clean TiN(100) vs. amorphous Si₃N₄ (4.3 NH₂/nm², 4.3 NH/nm²), initial uptake of tricarbonyl(trimethylenemethane)ruthenium after the inhibitor acetic acid (100 Pa; a layer with a one-molecule gap in each cell wherever it stays), precursor at 10 Pa by transition-state theory on rev-vdW-DF2//r²SCAN+rVV10 (no better than guessing on published processes) (remark: this method missed its lab check on sticking probabilities; first steps on ideal surfaces, not a film's selectivity; one patch of a glass that a learned potential made; the limits are for a further step that takes 1 s or no time; the slab has a lower form; this approach missed its lab check on selectivity; uptake on Si3N4 may be too low; uptake on TiN(100) is rough) → lower limit of log10 of the uptake rate on TiN(100) over that on Si3N4 (150 °C) -2.8, lower limit of log10 of the uptake rate on TiN(100) over that on Si3N4 (250 °C) -2.9, lower limit of log10 of the uptake rate on TiN(100) over that on Si3N4 (350 °C) -2.4, upper limit of log10 of the uptake rate on TiN(100) over that on Si3N4 (150 °C) 12.3, upper limit of log10 of the uptake rate on TiN(100) over that on Si3N4 (250 °C) 9.9, upper limit of log10 of the uptake rate on TiN(100) over that on Si3N4 (350 °C) 8.4